Computed values

orthorhombic RuGa<sub>2</sub> in #70, Re substituting for Ru (Re<sub>Ru</sub>), 1 out of 16
functional: hybrid DFT (HSE06)
calculated largest energy gap near the Fermi level: 0.574 eV
calculated gap between the highest occupied and lowest unoccupied levels: 0.000 eV
experiment: undoped RuGa2 (Fddd): band gap = 0.42 eV

monoclinic Co<sub>3</sub>Ag<sub>2</sub>Al<sub>3</sub> in #5
functional: DFT-PBEsol
N(E) within ~0.4 eV of E<sub>F</sub>: 0.883 states/eV per atom
spin polarisation of the electronic states near the Fermi level: -53.05 %
maximum site-projected spin moment: 1.257 μB

hexagonal ScMoC<sub>2</sub> in #194
functional: PET-MAD-S 1.6 (machine-learned potential)
formation energy per atom: -0.56 eV/atom

orthorhombic KSnBr<sub>3</sub> in #63
functional: DFT-PBEsol
formation energy per atom: -1.30 eV/atom

ZnS in P3m1, Ru substituting for Zn (site 5 of 8), 1 in 24
functional: DFT (r2SCAN)
lattice parameter along the a axis: 3.804 Å
c: 25.02 Å
mean dopant-site bond length (CN = 4): 2.346 Å
relative change in mean atomic volume: 0.097 %

tetragonal Mn<sub>4</sub>Fe<sub>2</sub>PtNi<sub>3</sub> in #99
functional: DFT-PBEsol
lowest zone-center optical phonon frequency (negative if imaginary): 77.92 cm-1

CaInAs in P4/nmm, (100) surface, 12.5 Å film
functional: DFT (r2SCAN)
N(E) within ~0.2 eV of E<sub>F</sub>: 0.287 states/eV per atom

LiAlSe2 (010) surface in Pna2_1, 4.1 Å slab
functional: optB88-vdW
remark: doubtful: it includes the strain energy of another functional's geometry
surface formation energy: 0.43 J m-2

tetragonal Co<sub>4</sub>Pt<sub>5</sub>Cu in #123
functional: r2SCAN+rVV10
net spin moment: 1.00 μB per atom

orthorhombic HfMoN<sub>2</sub> in #62, (100) surface, 10.9 Å thick film
functional: HSE12s
calculated band gap E<sub>g</sub>: 0.00 eV

geikielite (MgTiO<sub>3</sub>), Au substituting for Mg (Au<sub>Mg</sub>), 1 out of 8
functional: PET-OMat-S (machine-learned potential)
energy of substitution: 7.44 eV

hexagonal TaWV<sub>2</sub>S<sub>8</sub> in #187, neutral S monovacancy (v<sub>S</sub>) (site 4 of 4), 36 atoms per supercell, pure elements as reference
functional: PET-OMat-S (machine-learned potential)
remark: doubtful: it includes the strain energy of another functional's geometry
formation energy: 3.34 eV

orthorhombic InSbTe<sub>3</sub> in #62, 2D sheet, layer count 1
functional: r2SCAN+D3(BJ)
CBM depth below vacuum: 4.15 eV

monoclinic Hf<sub>2</sub>TiCrC<sub>4</sub> in #12
functional: hybrid DFT (HSE06)
remark: doubtful: it includes the strain energy of another functional's geometry
formation energy per atom: -0.60 eV/atom

triclinic Ta<sub>3</sub>W<sub>2</sub>Mo<sub>2</sub> in #2, (010) surface, 11.9 Å thick film
functional: DFT-PBEsol
remark: doubtful: a label or description may not fit the structure that was computed
surface formation energy: 3.54 J m-2

UCr6P4 in P-6m2
functional: DFT (r2SCAN)
N(E) within ~0.4 eV of E<sub>F</sub>: 1.106 states/eV per atom

24R-SiC, Ga substituting for Si (Ga<sub>Si</sub>) (site 3 of 8), doped with 12.5% gallium
functional: rev-vdW-DF2
remark: doubtful
total spin moment m<sub>s</sub> of the cell: 0.152 μB
maximum site-projected spin moment: 0.061 μB

Mg3Rh2Zn4 in C2/m, (100) surface, 8.3 Å film
functional: BLYP
remark: doubtful: it includes the strain energy of another functional's geometry
surface formation energy: 1.13 J m-2

monoclinic NaSnF<sub>2</sub>Cl in #11
functional: DFT (r2SCAN)
remark: doubtful: it includes the strain energy of another functional's geometry
formation energy per atom: -2.28 eV/atom

tetragonal Hf<sub>2</sub>ZrTiN<sub>4</sub> in #99, S substituting for N (S<sub>N</sub>) (next to 1 Hf, 1 Ti and 4 Zr), 1 out of 16
functional: r2SCAN-L
N(E) within ~0.4 eV of E<sub>F</sub>: 0.385 states/eV per atom

orthorhombic Ru<sub>2</sub>CuAl<sub>3</sub> in #65
functional: MACE-MPA-0 (machine-learned potential)
lowest zone-center optical phonon frequency (negative if imaginary): 122.2 cm-1

orthorhombic ZrSnS<sub>3</sub>Se in #31, 2D sheet, number of layers: 5
functional: r2SCAN+D3(BJ)
calculated direct gap E<sub>g</sub>,dir: 0.942 eV

tetragonal VRuNiGa in #119, Mn substituting for Ni (Mn<sub>Ni</sub>), 1 out of 8
functional: PET-OMat-S (machine-learned potential)
energy of substitution: 0.14 eV

Zr2AuAl2 in P4/mbm, Pt substituting for Au, 1 in 8
functional: hybrid DFT (HSE06)
remark: doubtful: it includes the strain energy of another functional's geometry
energy of substitution: -1.40 eV